Computed values

NiCuCoTi in F-43m; HSE06 hybrid DFT (remark: doubtful: the cell is unstable against strain in DFT); elastic constant C11 110.8 GPa; elastic constant C12 227.5 GPa; elastic constant C44 100.3 GPa